AuLaOTe in P4/nmm, #129
functional: r²SCAN
mean electron effective mass: 0.30 electron masses

Al2La3Ni2 in Pbcm, #57
functional: r²SCAN
electrons per atom (filled shells, La 5d): 2.3
band centre from the Fermi level (filled shells, La 5d): -1.89 eV
electrons per atom (filled shells, La 4f): 0.2
band centre from the Fermi level (filled shells, La 4f): -1.33 eV
electrons per atom (filled shells, Ni 3d): 8.9
band centre from the Fermi level (filled shells, Ni 3d): -1.92 eV

orthorhombic indium molybdate
functional: r²SCAN
hole mass (along b): 8.9 m_e
hole mass (along c): 9.2 m_e
hole mass (along a): 13 m_e

Cl8Li2NpSn in P-1, #2
functional: r2SCAN+rVV10 shifted to the HSE06 gap
refractive index at long wavelengths: 1.87
electronic permittivity: 3.51
refractive index at 589 nm: 1.96
birefringence at long wavelengths: 0.126
birefringence at 589 nm: 0.196
onset of direct absorption at 1 per μm: 2.38 eV

C6H4N4O2Zn in P2_12_12_1, #19
functional: HSE
computed band gap: 4.29 eV

Au4Ca3Mg in P4/mmm, #123
functional: r²SCAN
elastic constant (C11): 85.0 GPa
elastic constant (C12): 48.2 GPa
elastic constant (C13): 49.0 GPa
elastic constant (C33): 95.8 GPa
elastic constant (C44): 22.3 GPa
elastic constant (C66): 32.6 GPa

Ir3Sc2Si5 in Ibam, #72
functional: r²SCAN
absorption of a small sphere in water (400 to 700 nm): 12 μm²/μm³
absorption of a small sphere in water (700 to 1350 nm): 7.0 μm²/μm³

PtScZn2 in Pmmn, #59
functional: r²SCAN
permittivity at 633 nm (ε1): 2.9
permittivity at 633 nm (ε2): 26

BaCoO7P2 in P2_1/c, #14
functional: r2SCAN+U
nearest neighbours (P–O): 1.51 Å
nearest neighbours (Co–O): 2.00 Å
nearest neighbours (Ba–O): 2.63 Å

La3PdSn2 in Pnma, #62
functional: r²SCAN
net spin moment (with spin-orbit coupling): 0.93 μB per formula unit

CaLaY2Ru in P4/mmm
functional: r²SCAN
bulk modulus: 43 GPa

Fe5Mn3 in Cmmm, #65
functional: r²SCAN
wavelength (dip in reflectance): 420 nm
reflectance (dip in reflectance): 52 %